Crystal  Space group  System  Functional  Remark  Result  measured
PbSiCSn  P3m1  on the lattice of GeSiCSn  DFT (PBE)  -  mean NN distance 2.098 Å; mean distance d_avg of the 4 nearest atoms from the Pb site 2.542 Å  -
potarite (PdHg)  P4/mmm  -  PBEsol+SOC  -  calculated band gap Eg 0.00 eV  -
Si5C4Ge  R3m  -  rev-vdW-DF2  -  E_form -0.03 eV atom⁻¹  -
ordered Sn0.25Si0.75  P-3m1  -0.5% biaxial strain parallel to (10-10)  DFT (PBEsol)  -  energy difference ΔE with respect to the unstrained lattice 0.503 meV per atom; average in-plane stress (tensile positive) -0.764 GPa  -
hexagonal close-packed Tc  -  under uniaxial strain of -1.2% in the [1-100] direction  r2SCAN meta-GGA  -  electronic DOS in a window of about ±0.2 eV centered on the Fermi energy 0.936 states/eV per atom; Fermi-surface average of vF 5.310 10⁵ m/s; energy difference ΔE with respect to the unstrained lattice 2.244 meV per atom; applied uniaxial stress (σ > 0 for tension) -4.031 GPa  -
PdCoB2  P21/m  -  PET-OMat-S (machine-learned potential)  -  bulk elastic modulus 230 GPa  -
Ti3Co3GeSi2  P-62m  -1.6% biaxial strain parallel to (0001)  optB86b-vdW  -  electronic DOS in a window of about ±0.2 eV centered on the Fermi energy 0.717 states/eV per atom  -
PbTiO2Te  P4/mmm  -  DFT (PBE)  -  crystal density 7.261 g/cm3; mean NN distance 2.378 Å; a 4.121 Å; c lattice constant 5.584 Å; mean distance d_avg of the 6 nearest atoms from the Te site 2.873 Å  -
InGaAs2  P3m1  +1.5% biaxial strain in the (11-20) plane  r2SCAN meta-GGA  -  a 4.189 Å; c lattice constant 6.967 Å; crystal density 5.309 g/cm3; mean NN distance 2.524 Å; minimum distance from In to its nearest neighbors 2.605 Å; maximum first-shell In–neighbour separation r_max 2.677 Å  -
ordered Mg0.5Zn0.5O  P-3m1  under uniaxial strain of +1.2% in the [11-20] direction  r2SCAN meta-GGA  -  lowest zone-center optical phonon frequency (negative if imaginary) 81.34 1/cm  -
TlBiTe2  R-3m  -  DFT (PBEsol)  -  lowest zone-center optical phonon frequency (negative if imaginary) 53.97 1/cm  -
MnTe  Fm-3m  -  MACE-MPA-0 (machine-learned potential)  not the ground state  bulk elastic modulus 45 GPa  MnTe (P63/mmc): bulk modulus 54 GPa